Computed values

Calculations on HfPbO4 (Cmmm, orthorhombic) with HSE06 yield a calculated smallest direct gap of 2.49 eV.
With r²SCAN, we obtain for Mo3ReSi8 (Pm) an E_form of -0.42 eV atom⁻¹.
With r²SCAN, we obtain for the AlCd8MgAg15Ge7Se32 (01-1) surface (P1, triclinic) a surface energy γ of 0.35 J m-2.
Calculations on the Ir2CaSiAs (101) surface (P4/nmm, tetragonal) with r²SCAN yield a surface energy γ of 1.11 J m-2.
Calculations on NbLiRb2Te4 (Fddd, orthorhombic) with r2SCAN+rVV10 yield a bulk modulus B of 15 GPa.
Calculations on AuAgPdZr (Pmn21, orthorhombic) with r²SCAN yield a D_calc of 11.96 g/cc, a ΔE vs. competing phases of 90 meV atom⁻¹, a cohesive energy of the solid of 4.53 eV atom⁻¹ and a density of states at the Fermi level of 0.53 per eV per atom.
With r²SCAN, we obtain for Mo7ZrN8 (P3m1, trigonal) a magnetic moment of 0.00 Bohr magnetons per atom.
Calculations on Nb4Tl2O11 (C2/c, monoclinic) with r2SCAN+rVV10 yield a magnetic moment of 0.00 Bohr magnetons per atom.
Calculations on W3Sr5O14 (Aea2, orthorhombic) with r²SCAN yield an average volume per atom of 14.3 A^3/atom.
With DD-RSH-CAM with spin-orbit coupling, we obtain for Zn6HgO7 (P63, hexagonal) a calculated E_g of 2.58 eV.
Calculations on ordered Mg0.5Hg0.5Ge0.5Si0.5As0.5P1.5 (P1, triclinic) with r²SCAN yield a bulk modulus B of 74 GPa.
Calculations on Mg2Sb4SiI8 (P3m1) with r2SCAN+rVV10 yield an average volume per atom of 37.3 A^3/atom.
Calculations on Zr6Te5 (Amm2, orthorhombic) with r2SCAN+rVV10 yield a D_calc of 7.26 g/cc, a ΔE vs. competing phases of 52 meV atom⁻¹, a cohesive energy of the solid of 5.35 eV atom⁻¹ and a density of states at the Fermi level of 0.31 per eV per atom.
Calculations on LaNiZn (C2/m) with r²SCAN yield a magnetic moment of 0.00 Bohr magnetons per atom.
Calculations on CsIr3O6 (Cmcm) with r²SCAN yield an average volume per atom of 17.5 A^3/atom.
Calculations on In4S3Cl3 (P-31m, trigonal) with r2SCAN+rVV10 yield a modulus of rigidity of 12 GPa and a tensile modulus of 30 GPa.
Calculations on TlTiS4 (P21/c) with r2SCAN+rVV10 yield an E_form of -0.91 eV atom⁻¹.
Calculations on La7Ba2As3Se6 (I4/mmm, tetragonal) with r²SCAN yield an average volume per atom of 30.5 A^3/atom.
Calculations on ReLaBa2O6 (P-1, triclinic) with r²SCAN (remark: the magnetic order is undecided) yield a largest local moment of 0.85 μB, a net magnetization of 0.00 T and an absolute spin polarisation at the Fermi level of 0.00 %.
Calculations on Al2Pt2Ca (I4/mmm, tetragonal) with r²SCAN yield a bulk modulus B of 111 GPa.
With r²SCAN, we obtain for V2CuO5 (P1, triclinic) a magnetic moment of 0.00 Bohr magnetons per atom.
Calculations on NbLiTeO6 (R3, rhombohedral) with r²SCAN yield a magnetic moment of 0.00 Bohr magnetons per atom.
Calculations on a neutral Co monovacancy (V_{Co}) in AlPt6Co3Nb20 (P2/m, monoclinic) with r²SCAN yield a vacancy-induced change in total magnetic moment of 1.21 μB.
Calculations on Hf3Si2N6 (P63/mmc) with r²SCAN yield an average volume per atom of 10.7 A^3/atom.
With r2SCAN+rVV10, we obtain for CuSc2Si (I41md, tetragonal) an average volume per atom of 18.2 A^3/atom.
With r²SCAN, we obtain for Al4TiC4 (P-3m1, trigonal) a D_calc of 3.38 g/cc, a ΔE vs. competing phases of 64 meV atom⁻¹, a cohesive energy of the solid of 5.83 eV atom⁻¹ and a density of states at the Fermi level of 0.16 per eV per atom.
Calculations on ZrCoBi2 (P3m1) with r²SCAN yield a bulk modulus B of 91 GPa.
Calculations on ReNaN2 (P63/mmc, hexagonal) with r²SCAN yield a D_calc of 9.45 g/cc, a ΔE vs. competing phases of -176 meV atom⁻¹ and a cohesive energy of the solid of 5.01 eV atom⁻¹.
Calculations on the TaScC (311) surface (F-43m, cubic) with r²SCAN yield a surface energy γ of 2.20 J m-2.
Calculations on Cr8GaTe16 (P3m1, trigonal) with r2SCAN+rVV10 yield a D_calc of 6.54 g/cc, a ΔE vs. competing phases of 39 meV atom⁻¹, a cohesive energy of the solid of 3.29 eV atom⁻¹ and a density of states at the Fermi level of 0.36 per eV per atom.
Calculations on the Pt2Co6Si (021) surface (Cmcm, orthorhombic) with r²SCAN yield a surface energy γ of 2.04 J m-2.
With r²SCAN, we obtain for Sm3Y2Pt2Pb (I-42m) an average volume per atom of 26.9 A^3/atom.